First-principles data

detailed balance with unit sticking on optB88-vdW//rev-vdW-DF2 predicts that HCN on Al-terminated Ni2Al3(10-11) (remark: the same calculation in rev-vdW-DF2 missed its lab check on binding energies) has a log10 of the thermal desorption rate constant k_des in s⁻¹ at 200 °C of -9.4, a log10 of the thermal desorption rate constant k_des in s⁻¹ at 300 °C of -4.7 and a log10 of the thermal desorption rate constant k_des in s⁻¹ at 400 °C of -1.5.

detailed balance with unit sticking on optB88-vdW//rev-vdW-DF2 gives Mo(CH2CHCH2)Cp(CO)2 adsorbed on Mo(111) (remark: the same calculation in rev-vdW-DF2 missed its lab check on binding energies; some starts fell apart, so it may be short-lived) a log10 of the thermal desorption rate constant k_des in s⁻¹ at 200 °C of -29.6, a log10 of the thermal desorption rate constant k_des in s⁻¹ at 300 °C of -20.8 and a log10 of the thermal desorption rate constant k_des in s⁻¹ at 400 °C of -14.7.

detailed balance with unit sticking on RPBE//rev-vdW-DF2 gives AlCl2(CH3CH(CH2)CH3) adsorbed on Al-terminated D0₂₃-ZrAl3(110) (remark: the same calculation in rev-vdW-DF2 missed its lab check on binding energies) a log10 of the thermal desorption rate constant k_des in s⁻¹ at 200 °C of 8.7, a log10 of the thermal desorption rate constant k_des in s⁻¹ at 300 °C of 10.3 and a log10 of the thermal desorption rate constant k_des in s⁻¹ at 400 °C of 11.4.

detailed balance with unit sticking on r2SCAN+rVV10//rev-vdW-DF2 gives SiH3N(C(CH3)(NCH(CH3)2))(CH(CH3)2) adsorbed at the CoSi2(110) facet with mixed cobalt and silicon termination (remark: the same calculation in rev-vdW-DF2 missed its lab check on binding energies; a lower, chelated state may have been missed; some starts fell apart, so it may be short-lived) a log10 of the thermal desorption rate constant k_des in s⁻¹ at 300 °C of 12.1 and a log10 of the thermal desorption rate constant k_des in s⁻¹ at 400 °C of 13.3.

detailed balance with unit sticking on rev-vdW-DF2 gives Ni(Me-amd)2 adsorbed on Ni/Si-terminated NiSi(010) (axes b < a < c) (Me-amd: N,N'-dimethylacetamidinate) (remark: this method missed its lab check on binding energies; the surface itself rearranges; some starts fell apart, so it may be short-lived) a log10 of the thermal desorption rate constant k_des in s⁻¹ at 200 °C of -30.0, a log10 of the thermal desorption rate constant k_des in s⁻¹ at 300 °C of -21.0 and a log10 of the thermal desorption rate constant k_des in s⁻¹ at 400 °C of -14.7.

detailed balance with unit sticking on RPBE//rev-vdW-DF2 gives AlI3 on Al-terminated NiAl(100) (remark: the same calculation in rev-vdW-DF2 missed its lab check on binding energies; some starts fell apart, so it may be short-lived) a log10 of the thermal desorption rate constant k_des in s⁻¹ at 200 °C of -2.1, a log10 of the thermal desorption rate constant k_des in s⁻¹ at 300 °C of 1.1 and a log10 of the thermal desorption rate constant k_des in s⁻¹ at 400 °C of 3.3.

detailed balance with unit sticking on RPBE//rev-vdW-DF2 predicts that Rh(100) slab with adsorbed atomic F (remark: the same calculation in rev-vdW-DF2 missed its lab check on binding energies) has a log10 of the thermal desorption rate constant k_des in s⁻¹ at 200 °C of -22.6, a log10 of the thermal desorption rate constant k_des in s⁻¹ at 300 °C of -16.2 and a log10 of the thermal desorption rate constant k_des in s⁻¹ at 400 °C of -11.7.

detailed balance with unit sticking on rev-vdW-DF2 gives Al(dmap)(CH3)2 adsorbed on Al/Cu-terminated η2-CuAl(001) (axes b < c < a) (dmap: 1-dimethylamino-2-propoxide) (remark: this method missed its lab check on binding energies) a log10 of the thermal desorption rate constant k_des in s⁻¹ at 200 °C of -0.1, a log10 of the thermal desorption rate constant k_des in s⁻¹ at 300 °C of 3.2 and a log10 of the thermal desorption rate constant k_des in s⁻¹ at 400 °C of 5.6.